With GGA-PBEsol, we obtain for Cs2PbGeI4Br2 (I4/mmm) a volume of 41.5 Å³/atom.
With MACE-MPA-0+D3(BJ) (machine-learned potential), we obtain for a neutral O interstitial (Oᵢ) in alpha-tellurium dioxide (24-atom cell, O-rich growth conditions) a formation energy of 0.86 eV.
With HSE06@PBE, we obtain for WMo₂S₆ (Cm, #8) a calculated band gap of 1.30 eV.
With GGA-PBE, we obtain for a neutral Ni-on-Fe antisite defect (NiFe) in FeCoNi (P3m1, #156) (supercell of 27 atoms) a density of states within about 0.4 eV of the Fermi level of 1.185 states/eV per atom, a spin polarisation near the Fermi level of -60.25 %, a net spin moment of the cell of 41.66 μB and a largest spin moment on one atom of 2.555 μB.
With MACE-MPA-0 (machine-learned potential), we obtain for La₆In₈ICl (I4/m, #87) a shear modulus (Hill average) of 28.60 GPa, a Young's modulus (Hill average) of 72.55 GPa, a highest zone-centre vibration of the computed cell of 194.4 cm⁻¹ and an energy of mixing from La3In4Cl and La3In4I in the I4/mcm structure of -4.077 meV/atom.
Calculations on a neutral Nb-site vacancy (VNb) (site 2 of 5) in Nb₇MoN₈ (Pmm2, #25) (supercell of 32 atoms) with r²SCAN yield a density of states within about 0.4 eV of the Fermi level of 0.277 states/eV per atom.
With rSCAN, we obtain for the (0001) surface of hexagonal-diamond Ge (P63/mmc) (9.9 Å film, hydrogen-capped) a surface energy relative to the bulk and H2 molecules of 0.266 J/m².
With r2SCAN+rVV10, we obtain for AlIn₃P₄ (P4̄3m, #215) (remark: doubtful: it includes the strain energy of another functional's geometry) an energy of mixing from InP and AlP in the F-43m structure of 8.643 meV/atom.
Calculations on Y3LuO6 (R3) with GGA-PBE (remark: doubtful) yield a hole mass (harmonic mean over directions) of 2.629 m_e.
Calculations on Ga substituting for Ge (site 3 of 9) in Ge9Si (Cm) (1 in 27) with GFN1-xTB (tight binding) yield a calculated gap between filled and empty levels of 0.000 eV.
With GGA-PBEsol, we obtain for GaAl₃N₄ (P4̄3m, #215) a lattice constant a of 4.407 Å.
Calculations on Ge substituting for In (GeIn) (site 1 of 3) in In₃Al₅N₈ (Pm, #6) (on 1 of 6 sublattice sites) with r²SCAN yield a lattice constant a of 5.654 Å, a lattice constant b of 3.241 Å, a lattice constant c of 10.52 Å, a mean distance from the doped site to its 4 nearest neighbours of 1.914 Å and a change in volume per atom of -1.394 %.